| compound | system | functional | remark | result |
|---|---|---|---|---|
| hydroxylated monoclinic HfO2(-111), with 2.3 terminal OH and 2.3 bridging OH per nm² | reaction O-H* + MoO2Cl2 → O-MoO2Cl* + HCl at a full inhibitor layer of (dimethylamino)trimethylsilane (bound by SiMe3(NMe2) + H* → SiC3H9* + C2H7N; 3.1 per nm²), less one molecule per cell,, 1.31 nm² cell | rev-vdW-DF2//r2SCAN+rVV10 | not checked against measurements; a lower path may exist; the reference layer relaxed to a lower form; the top may be a constrained point on the way into the layer | transition-state energy (relative to the separated reactants) -0.07 eV; shift of the transition-state energy by the inhibitor (inhibited less uninhibited surface, each at its best site) 1.47 eV |
| hydroxylated α-cristobalite SiO2(101) (4.9 single silanols/nm²) | reaction Ru(tmm)(CO)3 → Ru(tmm)(CO)2* + CO (Ru(tmm)(CO)3 = tricarbonyl(trimethylenemethane)ruthenium), surface cell area 1.63 nm² | HSE06-D3(BJ)//r2SCAN+rVV10 | r2SCAN+rVV10 missed its lab check on barriers; a lower path may exist | activation barrier (from the adsorbed state) 1.74 eV; transition-state energy (relative to the separated reactants) 1.08 eV |
| bare (111) face of copper | reaction SiH(NMe2)3 → Si(NMe2)3* + H* (SiH(NMe2)3 = tris(dimethylamino)silane) at a full inhibitor layer of butanethiol (bound by BuSH → C4H9S* + ½ H2; 6.1 per nm²), surface cell area 1.48 nm² | optB88-vdW//r2SCAN+rVV10 | not checked against measurements; a structure isn't fully relaxed; a surface atom is drawn up, over an unknown barrier; from a constrained structure, not a true saddle; its electronic state is in doubt | transition-state energy (relative to the separated reactants) 3.07 eV; activation barrier (from the adsorbed state) 3.71 eV; shift of the transition-state energy by the inhibitor (inhibited less uninhibited surface, each at its best site) 3.70 eV |
| a-Si3N4 slab terminated by NH2 (4.3 nm⁻²) and NH (4.3 nm⁻²) | reaction N-H* + MoO2Cl2 → N-MoO2Cl* + HCl at a full inhibitor layer of octylphosphonic acid (bound by OctPO3H2 + NH2* → PC8H18O3* + NH3; 4.3 per nm²), A = 1.16 nm², P = 10 Pa | transition-state theory on HSE06-D3(BJ)//r2SCAN+rVV10 | not checked against measurements; from a constrained structure, not a true saddle; its edge-sharing tetrahedra may be unusually reactive; one patch of a glass that a learned potential made; other bonds change too; the slab has a lower form; the true top may be higher; with estimated vibrations | log10 of the net rate per site in s⁻¹, ignoring competing reactions (250 °C) -12.1; log10 of the net rate per site in s⁻¹, ignoring competing reactions (400 °C) -9.4; log10 of the net rate per site in s⁻¹, ignoring competing reactions (550 °C) -7.7 |
| AlN(0001), with NH2 on three in four of the top Al atoms and NH3 on the rest, carrying the product of Mo(cht)(CO)3 → Mo(cht)(CO)2* + CO | H2 adsorbed, surface cell area 1.00 nm² | r2SCAN+rVV10 | the polar slab has an unscreened field | shortest distance from the molecule's H to the surface's O 2.85 Å; net Bader charge of the adsorbed molecule 0.00 e |
| a-WO3:OH (4.1 nm⁻², W native-oxide model) after MoOCl4 chemisorption, O-H* + MoOCl4 → O-MoOCl3* + HCl | H2 adsorbed, A = 1.46 nm², P = 10 Pa | transition-state theory on rev-vdW-DF2//r2SCAN+rVV10 | not checked against measurements; one patch of a glass that a learned potential made; the precursor's own reaction is doubtful; the reference surface relaxed to a lower form | log10 of the equilibrium fractional coverage by the intact molecule, ignoring reactions (250 °C) -7.6 |
| 4H-SiC(0001), with one OH on each top Si atom | methoxo(methyl)bis(methylcyclopentadienyl)hafnium adsorbed, 0.98 nm² cell | transition-state theory on rev-vdW-DF2//r2SCAN+rVV10 | not checked against measurements; on the hexagonally stacked one of this polytype's two terraces | log10 of the rate constant of molecular desorption in s⁻¹ (150 °C) 11.7 |
| bare (110) face of tungsten | tris(cyclopentadienyl)lanthanum adsorbed on a full inhibitor layer of butanethiol (bound by BuSH → C4H9S* + ½ H2; 6.1 per nm²), surface cell area 1.48 nm² | transition-state theory on rev-vdW-DF2//r2SCAN+rVV10 | not checked against measurements; with estimated vibrations | log10 of the rate constant of molecular desorption in s⁻¹ (150 °C) 12.5 |